adsorbed HI on the Mo–Si-terminated t-MoSi2(110) surface (t = tetragonal) was studied in rev-vdW-DF2, where its shortest bond from adsorbate I to surface Mo equals 2.85 Å and its I-H bond length within the adsorbate equals 1.66 Å.